Relaxed structures from a DFT study of an As vacancy near the interface of Al2O3 on As-terminated GaAs(001)

They can include metastable forms and reference structures, such as a clean host or a free molecule. Learned potentials proposed many of the starting structures, and made any amorphous part.

A periodic cell (Al56As55Ga48H4O78, charge -2, net moment 1 μB), relaxed in r2SCAN:
241
Lattice="11.3358 0 0 0 11.3358 0 -0.0883 -0.3394 31.3893" pbc="T T T"
As 9.651 3.448 0.053
As 3.654 3.545 0.277
As 1.1 6.537 0.26
As 7.508 7.233 0.318
As 1.103 0.527 0.41
H 0.042 5.478 0.518
As 10.263 10.058 0.508
As 4.903 10.152 0.727
As 6.588 0.602 0.911
Ga 8.568 5.246 1.399
Ga 11.241 2.484 1.578
Ga 2.704 5.294 1.685
Ga 11.301 8.139 1.733
Ga 5.402 2.681 1.752
Ga 5.906 8.173 1.872
Ga 2.85 11.076 1.881
Ga 8.579 10.914 2.043
As 7.084 3.967 3.019
As 1.325 3.863 3.146
As 9.849 6.687 3.096
As 4.231 6.759 3.051
As 1.454 9.51 3.185
As 4.185 1.185 3.317
As 9.946 1.159 3.256
As 7.143 9.541 3.449
Ga 5.653 5.346 4.488
Ga 11.275 5.314 4.543
Ga 8.441 2.563 4.566
Ga 2.844 8.105 4.593
Ga 0.019 10.979 4.587
Ga 2.726 2.559 4.674
Ga 8.558 8.047 4.696
Ga 5.633 11.043 4.684
As 7.074 1.133 6.036
As 9.856 3.947 6.022
As 4.233 3.974 5.991
As 1.392 6.707 5.991
As 7.03 6.702 6.041
As 4.203 9.579 6.032
As 9.947 9.559 6.03
As 1.371 1.07 6.059
Ga 5.629 2.55 7.423
Ga 11.267 2.499 7.431
Ga 2.813 5.345 7.442
Ga 0.01 8.143 7.432
Ga 5.637 8.177 7.436
Ga 8.495 10.997 7.415
Ga 8.451 5.322 7.477
Ga 2.799 10.999 7.47
As 4.224 1.126 8.841
As 1.378 3.913 8.834
As 7.06 9.601 8.842
As 9.876 1.077 8.862
As 7.032 3.92 8.892
As 4.211 6.78 8.864
As 9.893 6.76 8.854
As 1.375 9.569 8.87
Ga 2.789 2.516 10.278
Ga 8.452 2.483 10.287
Ga 11.298 5.32 10.265
Ga 5.632 5.381 10.288
Ga 2.785 8.177 10.299
Ga 8.469 8.176 10.272
Ga 11.282 10.979 10.281
Ga 5.659 11.062 10.253
As 4.193 9.677 11.627
As 1.37 1.068 11.669
As 7.064 1.095 11.743
As 9.867 3.91 11.673
As 4.192 3.977 11.682
As 1.363 6.731 11.699
As 7.074 6.765 11.707
As 9.838 9.6 11.718
Ga 5.638 8.299 12.989
Ga 11.244 2.441 13.069
Ga 5.655 2.614 13.082
Ga 11.224 8.116 13.088
Ga 2.803 11.05 13.133
Ga 2.769 5.335 13.172
Ga 8.49 5.308 13.158
Ga 8.468 11.01 13.23
As 4.275 6.895 14.406
As 1.333 9.542 14.436
As 4.229 1.243 14.476
As 1.323 3.804 14.493
As 9.923 1.091 14.616
As 7.036 3.943 14.604
As 9.861 6.742 14.59
As 6.972 9.572 14.569
Ga 5.625 -0.17 15.878
Ga 11.162 5.122 15.919
Ga 5.855 5.746 15.911
Ga 2.811 8.226 15.85
Ga 2.86 2.603 16.034
Ga 8.018 7.77 16.01
Ga -0.014 10.854 15.996
Ga 8.469 2.506 16.06
As 1.949 6.138 16.959
As 9.404 9.83 17.094
As 3.682 10.22 17.141
As 3.885 4.569 17.348
As 1.833 0.604 17.407
As 7.032 1.022 17.518
As 9.807 3.895 17.52
H 5.944 2.107 17.737
H 1.535 6.454 18.378
Al 8.365 5.475 18.786
Al 10.041 9.788 19.373
Al 4.285 10.194 19.484
O 9.698 6.145 19.75
Al 6.574 7.116 19.782
O 10.933 8.31 20.006
O 5.114 8.664 19.956
O 5.336 0.241 20.099
O 8.451 10.123 20.163
O 2.617 10.285 20.177
Al 7.289 0.096 20.305
Al 1.491 0.557 20.344
O 2.742 1.972 20.263
O 8.159 4.357 20.289
O 2.273 7.471 20.257
O 5.477 3.198 20.44
Al 1.224 9.062 20.399
O 0.085 10.637 20.376
O 5.143 6.195 20.536
O 8.258 1.589 20.561
Al 4.452 1.74 20.58
O 0.263 1.955 20.567
O 0.362 4.631 20.612
Al 4.003 7.529 20.7
O 2.838 4.646 20.816
Al 1.566 5.899 20.798
Al 7.237 3.04 20.851
Al 1.532 3.252 20.931
Al 9.889 4.758 20.919
O 7.779 7.738 20.934
Al 9.629 7.429 21.001
Al 4.582 4.641 21.152
Al 9.997 1.653 21.27
Al 7.908 9.244 21.914
O 9.722 3.245 22.081
O 7.222 10.921 22.143
O 9.805 6.036 22.215
O 9.651 8.915 22.213
O 1.104 9.064 22.177
O 1.755 0.61 22.266
O 4.399 1.656 22.354
O 3.798 7.713 22.444
Al 10.978 10.14 22.385
O 10.171 0.409 22.494
O 1.354 6.357 22.522
O 7.013 2.862 22.625
O 1.47 3.426 22.889
O 4.839 4.468 22.87
Al 3.374 0.366 23.018
Al 2.102 7.907 23.016
O 4.127 10.225 23.006
O 6.696 8.559 23.233
Al 4.949 8.801 23.294
Al 8.588 3.038 23.423
Al 5.438 2.576 23.46
Al 1.323 1.779 23.569
Al 1.314 5.042 23.712
Al 7.519 0.215 23.778
Al 9.557 5.912 23.926
O 11.242 10.348 24.197
O 8.648 1.53 24.255
O 6.014 0.921 24.38
O 8.506 4.487 24.374
O 2.72 1.104 24.5
O 8.762 7.366 24.474
Al 10.059 0.395 24.554
O -0.042 1.799 24.63
Al 4.601 5.03 24.597
O 2.767 5.575 24.603
O 8.676 10.401 24.575
O 11.117 5.35 24.679
O 2.061 8.458 24.682
Al 6.734 7.648 24.84
O 4.937 3.293 24.964
O 6.292 5.909 25.017
O 4.917 8.207 24.96
Al 9.118 8.867 25.349
Al 0.783 9.502 25.408
Al 7.511 4.873 25.837
Al 3.481 8.989 25.821
Al 5.606 0.351 26.007
O 4.25 10.579 25.971
Al 2.849 0.536 26.2
O 7.565 8.505 26.266
O 10.73 8.742 26.301
Al -0.027 1.971 26.414
Al 2.743 6.017 26.395
O 1.914 10.329 26.406
O 10.307 0.492 26.526
O 4.17 5.035 26.497
Al 10.834 5.111 26.516
O 8.993 5.61 26.613
Al 4.735 3.375 26.737
O 4.462 1.507 26.837
O 1.704 1.876 26.816
O 6.994 0.047 26.923
O 10.608 3.454 26.981
O 6.57 3.809 26.951
O 1.153 5.595 26.983
O 3.166 7.67 26.98
Al 7.699 8.379 27.99
Al 11.11 8.684 28.137
Al 10.325 0.286 28.306
O 3.76 3.147 28.423
Al 8.835 5.65 28.394
O 7.412 6.715 28.491
Al 6.945 0.125 28.641
Al 1.729 2.35 28.568
O 9.387 8.593 28.614
Al 4.45 1.389 28.741
O 11.203 1.753 28.73
Al 6.824 3.558 28.727
O 10.555 5.511 28.656
O 1.042 7.616 28.692
O 0.21 10.333 28.698
Al 2.965 7.704 28.775
O 8.49 4.013 28.879
Al 1.051 5.733 28.932
O 5.147 -0.241 28.992
O 2.681 0.873 29.006
O 6.243 1.922 28.979
O 8.779 -0.026 29.113
Al 10.542 3.518 29.084
O 2.916 5.889 29.081
O 1.064 3.882 29.151
O 7.053 9.501 29.205
O 4.843 7.766 29.29
O 5.666 4.836 29.363
O 2.966 9.423 29.386
Al 3.913 4.483 29.636
Al 1.782 10.753 29.588
Al 6.096 6.538 29.748
Al 4.802 9.53 29.727
Al 8.733 9.681 29.999
H 6.887 0.44 30.847

A periodic cell (Al56As55Ga48H4O78, charge -2, net moment 1 μB), relaxed in r2SCAN:
241
Lattice="11.3358 0 0 0 11.3358 0 -0.0883 -0.3394 31.3893" pbc="T T T"
As 9.636 3.473 0.068
As 3.652 3.548 0.264
As 1.161 6.556 0.278
As 7.537 7.296 0.299
As 0.877 0.388 0.38
H 0.093 5.496 0.494
As 10.322 10.01 0.542
As 4.865 10.136 0.736
As 6.574 0.58 0.92
Ga 8.591 5.281 1.415
Ga 11.18 2.516 1.636
Ga 2.724 5.277 1.711
Ga 5.395 2.68 1.753
Ga 0.057 8.067 1.827
Ga 5.917 8.169 1.886
Ga 2.772 11.011 1.89
Ga 8.594 10.934 2.086
As 7.098 3.959 3.018
As 4.268 6.729 3.073
As 9.867 6.672 3.135
As 1.345 3.842 3.17
As 9.965 1.149 3.308
As 4.151 1.158 3.287
As 1.468 9.478 3.264
As 7.172 9.525 3.462
Ga 5.688 5.314 4.526
Ga 8.446 2.562 4.603
Ga 11.304 5.287 4.585
Ga 2.902 8.067 4.644
Ga 2.749 2.535 4.704
Ga 8.585 8.034 4.74
Ga 0.039 10.964 4.659
Ga 5.639 11.03 4.683
As 4.274 3.93 6.022
As 1.438 6.669 6.025
As 1.421 1.04 6.102
As 7.093 1.102 6.05
As 9.895 3.912 6.056
As 7.081 6.659 6.068
As 4.259 9.547 6.061
As 9.984 9.53 6.078
Ga -0.017 2.467 7.48
Ga 5.673 2.507 7.477
Ga 2.865 5.305 7.489
Ga 8.505 5.287 7.53
Ga 0.067 8.111 7.484
Ga 5.703 8.136 7.472
Ga 2.858 10.962 7.521
Ga 8.529 10.972 7.462
As 9.934 1.04 8.9
As 4.298 1.061 8.9
As 1.44 3.866 8.878
As 7.094 3.866 8.933
As 4.294 6.727 8.89
As 9.957 6.722 8.894
As 1.458 9.517 8.918
As 7.126 9.546 8.881
Ga 2.868 2.47 10.332
Ga 0.038 5.29 10.317
Ga 5.705 5.325 10.348
Ga 2.902 8.127 10.349
Ga 8.539 8.129 10.338
Ga 0.015 10.931 10.322
Ga 5.739 10.984 10.329
Ga 8.522 2.439 10.356
As 1.456 1.006 11.698
As 4.285 3.91 11.742
As 9.913 3.916 11.72
As 1.51 6.66 11.722
As 4.327 9.566 11.731
As 7.167 1 11.798
As 7.143 6.712 11.77
As 9.932 9.54 11.766
Ga -0.018 2.427 13.04
Ga 5.774 2.534 13.125
Ga 0.043 8.049 13.077
Ga 5.75 8.174 13.182
Ga 2.914 10.978 13.168
Ga 2.908 5.296 13.271
Ga 8.537 5.297 13.281
Ga 8.55 10.903 13.336
As 4.354 1.143 14.504
As 1.417 3.726 14.489
As 1.463 9.46 14.46
As 10.033 1.086 14.591
As 4.448 6.727 14.644
As 10.045 6.726 14.604
As 7.084 3.877 14.685
As 7.16 9.394 14.759
Ga 11.264 5.023 15.938
Ga 2.911 8.137 15.928
Ga 0.213 10.958 15.92
Ga 5.731 11.04 15.93
Ga 2.908 2.48 16.018
Ga 8.567 2.458 16.082
Ga 5.817 5.38 16.38
Ga 8.736 7.993 16.353
As 1.967 6.034 17.038
As 9.674 10.133 17.106
As 3.756 10.146 17.2
As 1.947 0.59 17.385
As 7.085 0.997 17.525
As 3.742 4.323 17.477
As 9.793 3.939 17.567
H 5.986 2.075 17.702
Al 8.469 6.038 17.955
H 1.458 6.297 18.451
Al 10.017 9.844 19.385
O 9.442 6.212 19.594
Al 4.194 10.291 19.579
O 10.931 8.317 19.949
O 5.255 0.371 20.041
Al 7.015 6.264 20.057
O 8.358 10.133 20.07
Al 7.213 0.164 20.183
O 2.311 7.555 20.238
O 2.496 10.434 20.174
O 2.629 2.046 20.275
Al 1.395 0.625 20.367
O 4.964 8.967 20.366
Al 1.215 9.107 20.381
O -0.006 10.679 20.413
O 8.15 1.706 20.497
O 0.164 2.013 20.524
O 5.365 3.237 20.451
O 0.255 4.739 20.522
O 5.2 6.158 20.522
Al 4.34 1.798 20.569
O 7.759 4.709 20.726
Al 1.501 5.998 20.712
Al 4.091 7.546 20.692
O 2.747 4.721 20.78
Al 9.722 4.847 20.764
Al 7.106 3.126 20.901
Al 1.413 3.346 20.857
Al 9.596 7.486 20.922
O 7.753 7.647 20.918
Al 9.893 1.718 21.213
Al 4.475 4.668 21.152
Al 7.791 9.244 21.758
O 9.587 3.32 21.975
O 9.815 6.1 22.098
O 9.568 8.986 22.104
O 7.156 10.958 22.05
O 1.049 9.104 22.153
O 1.644 0.647 22.265
O 4.31 1.612 22.344
Al 10.905 10.198 22.318
O 10.074 0.479 22.455
O 1.299 6.418 22.457
O 3.778 7.617 22.454
O 6.909 2.805 22.652
O 1.382 3.48 22.819
O 4.732 4.447 22.861
Al 3.256 0.35 23.003
Al 2.086 7.95 22.956
O 3.875 10.151 23.145
O 6.65 8.6 23.165
Al 4.897 8.811 23.182
Al 8.504 3.078 23.37
Al 1.27 1.852 23.529
Al 5.346 2.52 23.465
Al 1.265 5.098 23.616
Al 7.467 0.242 23.687
Al 9.511 5.955 23.796
O 11.163 10.387 24.14
O 8.581 1.578 24.226
O 8.465 4.539 24.316
O 5.949 0.874 24.366
O 8.722 7.39 24.405
Al 9.991 0.445 24.488
O 2.658 1.163 24.479
O 8.615 10.449 24.535
O 11.239 1.851 24.588
Al 4.543 5.027 24.564
O 11.061 5.38 24.584
O 2.699 5.57 24.566
O 1.998 8.447 24.65
Al 6.68 7.683 24.772
O 4.899 8.242 24.894
O 4.909 3.293 24.96
O 6.242 5.934 24.983
Al 9.073 8.902 25.267
Al 0.733 9.53 25.323
Al 3.458 8.988 25.723
Al 7.478 4.916 25.792
Al 5.568 0.327 26.004
O 4.186 10.58 26.01
Al 2.797 0.546 26.159
O 7.544 8.515 26.224
O 10.684 8.77 26.235
Al 2.678 6.037 26.332
O 1.819 10.377 26.346
Al -0.056 2.009 26.357
Al 10.79 5.114 26.378
O 10.261 0.554 26.502
O 4.097 5.039 26.468
O 8.984 5.62 26.596
Al 4.699 3.389 26.719
O 4.428 1.511 26.834
O 1.662 1.881 26.818
O 6.946 0.033 26.942
O 6.537 3.86 26.938
O 1.07 5.638 26.936
O 3.134 7.686 26.924
O 10.603 3.492 26.956
Al 7.697 8.415 27.949
Al 11.097 8.714 28.044
Al 10.303 0.344 28.264
O 3.749 3.163 28.415
Al 8.825 5.658 28.375
O 7.415 6.75 28.473
Al 1.674 2.362 28.559
O 1.01 7.642 28.646
O 9.392 8.622 28.58
O 0.168 10.362 28.647
Al 6.918 0.142 28.653
Al 4.418 1.405 28.73
Al 6.793 3.584 28.705
Al 2.936 7.72 28.715
O 11.167 1.796 28.757
O 10.516 5.521 28.76
O 8.463 4.024 28.875
Al 1.009 5.757 28.864
O 5.12 -0.223 29.026
O 6.219 1.943 28.973
O 2.878 5.912 29.042
O 8.782 0.023 29.115
O 2.63 0.902 29.063
Al 10.524 3.57 29.09
O 1.054 3.914 29.134
O 7.094 9.529 29.21
O 4.824 7.794 29.269
O 5.643 4.878 29.37
O 2.923 9.435 29.355
Al 1.726 10.749 29.538
Al 3.882 4.511 29.606
Al 6.098 6.582 29.718
Al 4.735 9.547 29.729
Al 8.791 9.724 29.934
H 6.876 0.395 30.854

A periodic cell (Al56As55Ga48H4O78, charge -2, net moment 1 μB), relaxed in r2SCAN:
241
Lattice="11.3358 0 0 0 11.3358 0 -0.0883 -0.3394 31.3893" pbc="T T T"
As 9.655 3.435 0.057
As 3.666 3.53 0.269
As 1.114 6.525 0.263
As 7.522 7.226 0.306
As 1.107 0.509 0.413
H 0.056 5.467 0.525
As 10.282 10.049 0.49
As 4.919 10.139 0.722
As 6.607 0.59 0.905
Ga 8.585 5.239 1.401
Ga 11.258 2.475 1.576
Ga 5.424 2.67 1.745
Ga 2.723 5.28 1.684
Ga 11.323 8.132 1.733
Ga 5.928 8.162 1.872
Ga 2.87 11.063 1.878
Ga 8.607 10.906 2.036
As 7.109 3.947 3.02
As 1.35 3.847 3.145
As 4.258 6.735 3.051
As 9.876 6.675 3.094
As 1.482 9.495 3.185
As 9.976 1.144 3.257
As 4.213 1.171 3.312
As 7.176 9.529 3.442
Ga 5.679 5.318 4.494
Ga 11.305 5.299 4.542
Ga 8.472 2.543 4.571
Ga 2.875 8.086 4.592
Ga 0.05 10.963 4.591
Ga 2.758 2.544 4.671
Ga 8.591 8.036 4.694
Ga 5.667 11.027 4.679
As 7.112 1.104 6.041
As 4.271 3.934 6.007
As 9.896 3.923 6.02
As 1.428 6.683 5.993
As 7.064 6.683 6.026
As 9.986 9.54 6.036
As 4.245 9.556 6.026
As 1.414 1.05 6.055
Ga -0.016 2.48 7.432
Ga 5.668 2.498 7.448
Ga 2.853 5.32 7.445
Ga 0.05 8.119 7.439
Ga 5.683 8.154 7.432
Ga 8.535 10.974 7.432
Ga 8.48 5.3 7.458
Ga 2.845 10.979 7.464
As 1.432 3.886 8.845
As 9.912 6.734 8.84
As 4.279 1.05 8.878
As 9.933 1.059 8.86
As 7.072 3.901 8.88
As 4.268 6.752 8.857
As 1.44 9.544 8.864
As 7.104 9.561 8.858
Ga -0.018 5.3 10.241
Ga 2.868 2.491 10.285
Ga 8.508 2.479 10.267
Ga 5.673 5.346 10.295
Ga 8.503 8.134 10.295
Ga 2.863 8.157 10.291
Ga 0.007 10.948 10.27
Ga 5.707 10.971 10.323
As 1.451 1.028 11.646
As 1.398 6.732 11.634
As 7.123 1.089 11.707
As 4.283 3.933 11.706
As 9.89 3.927 11.67
As 9.906 9.554 11.701
As 7.131 6.686 11.751
As 4.29 9.514 11.759
Ga 11.275 2.415 12.972
Ga 5.856 2.654 13.139
Ga 2.748 5.303 13.063
Ga -0.022 8.096 13.087
Ga 2.9 11.023 13.122
Ga 8.513 10.989 13.144
Ga 5.741 8.082 13.199
Ga 8.498 5.252 13.266
As 4.369 1.221 14.413
As 1.336 3.809 14.369
As 1.381 9.591 14.426
As 9.95 1.099 14.502
As 4.103 6.662 14.636
As 9.95 6.758 14.602
As 7.072 9.585 14.573
As 7.02 4.039 14.784
Ga 2.956 2.664 15.811
Ga 5.72 -0.166 15.905
Ga 11.231 5.071 15.887
Ga 2.766 8.317 15.943
Ga 0.158 11.099 15.899
Ga 8.561 2.528 16.002
Ga 8.529 8.232 16.047
As 4.123 5.034 16.6
As 1.912 6.189 16.975
As 9.651 10.156 17.107
As 3.739 10.295 17.148
As 1.938 0.814 17.338
As 7.106 1.06 17.537
As 10.248 3.528 17.478
Ga 7.268 6.835 17.552
H 5.994 2.125 17.727
H 1.639 6.049 18.472
Al 8.727 5.126 18.565
Al 10.012 9.847 19.39
Al 4.209 10.284 19.511
O 9.728 6.088 19.706
Al 6.339 7.433 19.709
O 10.858 8.336 19.972
O 5.284 0.315 20.098
O 5.001 8.79 20.124
O 8.393 10.129 20.119
O 8.227 4.27 20.166
O 2.525 10.34 20.166
Al 7.25 0.123 20.256
O 2.7 1.999 20.289
O 2.193 7.511 20.25
Al 1.447 0.576 20.438
O 5.442 3.27 20.427
Al 1.146 9.085 20.398
O 0.027 10.664 20.421
O 5.065 6.281 20.482
O 8.23 1.589 20.598
Al 4.417 1.806 20.591
O 0.231 1.963 20.634
O 0.332 4.622 20.651
Al 3.896 7.577 20.741
Al 7.216 3.06 20.817
O 2.819 4.681 20.776
Al 1.514 5.916 20.773
O 7.705 7.739 20.824
Al 9.866 4.748 20.946
Al 9.546 7.409 20.913
Al 1.506 3.268 20.962
Al 4.563 4.723 21.155
Al 9.955 1.658 21.312
Al 7.841 9.233 21.86
O 9.693 3.26 22.114
O 7.174 10.915 22.114
O 9.709 6.052 22.188
O 9.571 8.897 22.169
O 1.032 9.063 22.18
O 1.746 0.628 22.308
O 4.371 1.711 22.361
Al 10.89 10.114 22.401
O 10.115 0.399 22.522
O 1.304 6.362 22.509
O 3.718 7.718 22.479
O 6.98 2.924 22.601
O 1.464 3.445 22.909
O 4.809 4.544 22.868
Al 3.378 0.403 23.043
Al 2.026 7.914 23.036
O 4.106 10.252 22.983
O 6.647 8.533 23.186
Al 4.904 8.813 23.277
Al 8.541 3.065 23.436
Al 5.424 2.614 23.458
Al 1.314 1.802 23.601
Al 7.482 0.219 23.744
Al 1.284 5.063 23.713
Al 9.513 5.94 23.909
O 8.599 1.546 24.244
O 11.164 10.318 24.211
O 5.982 0.942 24.362
O 8.468 4.515 24.384
O 2.72 1.141 24.52
O 8.732 7.394 24.472
Al 10.011 0.405 24.554
O -0.069 1.791 24.637
Al 4.573 5.071 24.602
O 2.729 5.61 24.606
O 8.619 10.414 24.572
O 11.077 5.376 24.66
O 2.014 8.478 24.694
Al 6.704 7.677 24.827
O 4.925 3.333 24.956
O 6.262 5.943 25.029
O 4.889 8.244 24.951
Al 9.09 8.892 25.354
Al 0.741 9.518 25.428
Al 3.449 9.013 25.821
Al 7.483 4.91 25.85
Al 5.586 0.373 25.999
O 4.225 10.602 25.974
Al 2.83 0.559 26.215
O 7.533 8.525 26.263
O 10.695 8.752 26.323
Al -0.063 1.976 26.428
Al 2.707 6.038 26.402
O 1.885 10.356 26.401
O 10.267 0.496 26.527
O 4.135 5.055 26.493
Al 10.801 5.125 26.497
O 8.975 5.636 26.624
Al 4.713 3.398 26.733
O 4.447 1.532 26.833
O 1.676 1.897 26.809
O 6.97 0.071 26.922
O 10.577 3.473 26.966
O 6.544 3.835 26.954
O 1.111 5.618 26.979
O 3.139 7.691 26.98
Al 7.668 8.384 27.986
Al 11.077 8.688 28.156
Al 10.295 0.288 28.309
O 3.735 3.162 28.417
Al 8.816 5.666 28.408
O 7.382 6.719 28.483
Al 6.921 0.144 28.639
Al 1.708 2.363 28.56
O 9.351 8.594 28.624
Al 4.431 1.408 28.742
O 11.172 1.765 28.707
Al 6.803 3.574 28.729
O 10.53 5.517 28.687
O 1.019 7.627 28.704
O 0.188 10.342 28.698
Al 2.947 7.715 28.778
O 8.469 4.024 28.884
Al 1.025 5.743 28.937
O 5.127 -0.221 28.995
O 2.658 0.882 28.986
O 6.224 1.939 28.979
O 8.75 -0.031 29.117
Al 10.518 3.534 29.09
O 1.042 3.889 29.146
O 2.893 5.895 29.064
O 7.011 9.502 29.202
O 4.822 7.765 29.293
O 5.642 4.845 29.365
O 2.96 9.435 29.379
Al 3.89 4.492 29.634
Al 1.77 10.758 29.579
Al 4.807 9.535 29.718
Al 6.078 6.544 29.751
Al 8.694 9.675 30.014
H 6.9 0.431 30.84

A periodic cell (Al56As55Ga48H4O78, charge -1), relaxed in r2SCAN:
241
Lattice="11.3358 0 0 0 11.3358 0 -0.0883 -0.3394 31.3893" pbc="T T T"
As 9.635 3.474 0.061
As 3.648 3.539 0.268
As 1.147 6.547 0.271
As 7.547 7.304 0.301
As 0.88 0.397 0.378
H 0.08 5.489 0.502
As 10.326 10.019 0.546
As 4.866 10.144 0.744
As 6.575 0.585 0.92
Ga 8.592 5.285 1.401
Ga 11.181 2.516 1.622
Ga 5.396 2.682 1.748
Ga 2.721 5.278 1.698
Ga 0.053 8.076 1.81
Ga 5.919 8.176 1.879
Ga 2.77 11.02 1.883
Ga 8.592 10.94 2.079
As 7.094 3.97 3.003
As 4.263 6.737 3.054
As 9.865 6.68 3.12
As 1.338 3.849 3.156
As 4.146 1.166 3.279
As 9.961 1.158 3.296
As 1.464 9.483 3.251
As 7.169 9.534 3.454
Ga 5.679 5.325 4.5
Ga 8.439 2.573 4.578
Ga 11.298 5.296 4.561
Ga 2.898 8.074 4.619
Ga 0.033 10.971 4.635
Ga 2.742 2.545 4.683
Ga 8.584 8.043 4.718
Ga 5.633 11.04 4.662
As 7.085 1.116 6.025
As 4.263 3.945 5.998
As 9.886 3.924 6.031
As 1.431 6.68 5.999
As 7.071 6.673 6.042
As 4.25 9.558 6.037
As 1.411 1.05 6.077
As 9.977 9.543 6.057
Ga 5.661 2.521 7.438
Ga 11.305 2.477 7.442
Ga 0.064 8.124 7.447
Ga 5.697 8.153 7.436
Ga 8.52 10.99 7.425
Ga 2.852 5.317 7.454
Ga 8.491 5.299 7.489
Ga 2.845 10.972 7.483
As 1.42 3.88 8.843
As 4.285 6.743 8.85
As 9.94 6.74 8.849
As 7.113 9.572 8.847
As 4.281 1.078 8.859
As 9.922 1.055 8.869
As 7.084 3.878 8.897
As 1.447 9.533 8.886
Ga 2.841 2.474 10.278
Ga 8.508 2.454 10.311
Ga 0.002 5.3 10.258
Ga 5.693 5.341 10.288
Ga 2.901 8.146 10.297
Ga 8.54 8.162 10.282
Ga 0 10.944 10.281
Ga 5.721 11.013 10.28
As 1.463 6.693 11.644
As 1.435 1.02 11.662
As 4.266 3.924 11.675
As 9.89 3.932 11.687
As 7.135 6.74 11.702
As 4.315 9.595 11.685
As 9.916 9.564 11.735
As 7.161 1.011 11.76
Ga 11.285 2.428 12.997
Ga 5.734 2.525 13.045
Ga 0.027 8.076 13.037
Ga 2.816 5.288 13.127
Ga 5.806 8.249 13.095
Ga 2.892 10.991 13.122
Ga 8.54 5.372 13.206
Ga 8.531 10.909 13.316
As 1.399 3.733 14.426
As 4.309 6.849 14.432
As 1.432 9.495 14.429
As 4.352 1.14 14.456
As 9.997 1.111 14.566
As 7.112 3.869 14.603
As 10.041 6.754 14.57
As 7.171 9.388 14.762
Ga 5.297 5.056 15.699
Ga 2.858 2.434 15.935
Ga 11.245 5.023 15.867
Ga 2.866 8.191 15.922
Ga 0.182 10.987 15.901
Ga 5.74 11.055 15.899
Ga 8.565 2.454 16.126
Ga 8.807 7.974 16.406
As 1.951 6.065 16.961
As 9.663 10.162 17.121
As 3.763 10.182 17.179
As 1.942 0.604 17.358
As 3.741 4.336 17.387
As 7.059 1.016 17.52
As 9.866 3.925 17.536
H 5.958 2.096 17.672
Al 8.601 6.026 18.082
H 1.545 6.317 18.396
Al 10.024 9.864 19.413
Al 4.2 10.296 19.577
O 9.592 6.175 19.652
O 10.938 8.341 19.945
Al 7.023 6.249 20.03
O 5.273 0.366 20.061
O 8.364 10.144 20.084
O 2.306 7.524 20.245
O 2.495 10.429 20.157
Al 7.22 0.162 20.258
O 2.653 2.03 20.288
O 4.963 8.945 20.308
Al 1.41 0.617 20.431
Al 1.222 9.097 20.392
O 0.006 10.69 20.44
O 8.166 1.706 20.521
O 5.39 3.24 20.472
O 5.211 6.151 20.534
Al 4.365 1.798 20.602
O 0.188 2.007 20.567
O 0.293 4.715 20.588
Al 4.097 7.537 20.69
O 2.784 4.702 20.79
O 7.809 4.714 20.774
Al 1.53 5.975 20.786
Al 7.134 3.137 20.934
Al 1.445 3.328 20.912
Al 9.763 4.842 20.861
O 7.804 7.631 20.897
Al 9.639 7.475 20.95
Al 4.508 4.669 21.197
Al 9.914 1.707 21.252
Al 7.817 9.218 21.766
O 9.617 3.306 22.021
O 9.592 8.979 22.116
O 7.174 10.94 22.082
O 9.856 6.108 22.16
O 1.068 9.095 22.164
O 1.678 0.642 22.301
O 4.328 1.622 22.372
Al 10.921 10.19 22.352
O 10.087 0.467 22.485
O 1.338 6.413 22.515
O 3.794 7.626 22.453
O 6.93 2.797 22.68
O 1.422 3.475 22.866
O 4.761 4.453 22.898
Al 3.294 0.348 23.042
Al 2.112 7.962 22.99
O 3.946 10.158 23.105
O 6.681 8.565 23.151
Al 4.935 8.798 23.184
Al 8.524 3.064 23.41
Al 5.373 2.507 23.5
Al 1.296 1.844 23.576
Al 7.484 0.222 23.725
Al 1.291 5.092 23.68
Al 9.537 5.944 23.854
O 11.185 10.38 24.165
O 8.592 1.562 24.258
O 8.487 4.525 24.348
O 5.956 0.855 24.387
O 8.733 7.386 24.428
Al 10.009 0.436 24.527
O 2.683 1.149 24.512
O 11.254 1.846 24.617
Al 4.573 5.021 24.604
O 11.085 5.376 24.64
O 2.732 5.574 24.612
O 8.636 10.432 24.558
O 2.049 8.505 24.675
Al 6.734 7.658 24.771
O 4.948 8.226 24.891
O 4.921 3.279 24.986
O 6.268 5.919 25.005
Al 9.096 8.893 25.3
Al 0.76 9.556 25.372
Al 3.528 8.935 25.735
Al 7.494 4.898 25.822
Al 5.558 0.299 26.021
O 4.166 10.555 26.018
Al 2.79 0.55 26.202
O 7.559 8.508 26.237
O 10.707 8.759 26.256
Al -0.048 2.007 26.391
Al 10.804 5.12 26.444
Al 2.71 6.007 26.386
O 1.76 10.447 26.431
O 10.263 0.55 26.518
O 4.137 5.025 26.505
O 8.987 5.624 26.612
Al 4.718 3.367 26.745
O 1.677 1.922 26.83
O 4.431 1.488 26.855
O 3.164 7.67 26.944
O 6.94 0.002 26.951
O 10.595 3.486 26.991
O 6.555 3.837 26.959
O 1.103 5.615 26.97
Al 7.697 8.41 27.961
Al 11.103 8.701 28.068
Al 10.307 0.331 28.28
O 3.763 3.151 28.433
Al 8.826 5.666 28.391
O 7.41 6.745 28.481
Al 1.687 2.365 28.578
O 9.394 8.605 28.594
Al 6.923 0.13 28.662
Al 6.808 3.574 28.728
O 10.529 5.527 28.73
O 1.026 7.635 28.66
Al 2.946 7.715 28.736
O 0.154 10.345 28.685
Al 4.425 1.394 28.75
O 11.18 1.782 28.759
O 8.473 4.03 28.892
Al 1.023 5.751 28.895
O 5.126 -0.232 29.038
O 6.23 1.931 28.985
O 8.782 0.014 29.123
O 2.635 0.896 29.067
Al 10.525 3.559 29.078
O 2.894 5.904 29.055
O 1.054 3.909 29.16
O 7.097 9.522 29.225
O 4.827 7.789 29.288
O 5.657 4.867 29.392
O 2.929 9.43 29.369
Al 1.729 10.743 29.534
Al 3.897 4.502 29.62
Al 6.102 6.577 29.73
Al 4.74 9.541 29.742
Al 8.795 9.715 29.942
H 6.873 0.405 30.855
